First-principles data

* (H3O)(HF)F [P21/c]: r²SCAN+rVV10 per-atom electron population of the occupied O(2p) states 4.9, band center ε_2p − E_VBM of occupied O states -3.68 eV, per-atom electron population of the occupied H(1s) states 0.3, band center ε_1s − E_VBM of occupied H states -5.95 eV, per-atom electron population of the occupied F(2p) states 5.6, band center ε_2p − E_VBM of occupied F states -1.28 eV
* Mn2CrSi [Fm-3m]: r²SCAN partial DOS of Mn 3d states at EF per eV and Mn atom 1.03, partial DOS of Cr 3d states at EF per eV and Cr atom 0.98, partial DOS of Si 3p states at EF per eV and Si atom 0.34
* Ag3Zn4 intermetallic [I4/mmm, #139]: r²SCAN unscreened Drude plasma energy 8.88 eV, minimum Drude plasma frequency over polarization directions 8.81 eV, energy of the lowest plasmon mode 9.43 eV, −ε1/ε2 at 633 nm 0.75, solar absorptance of an opaque sample 20 %, daylight transmittance of a 10 nm film 23 %
* CdB5O7F3 [Cmc2_1, #36]: r²SCAN shifted to the HSE06 gap refractive index na at 589 nm 1.60, refractive index at 589 nm for light polarized along b 1.54, refractive index nc at 589 nm 1.58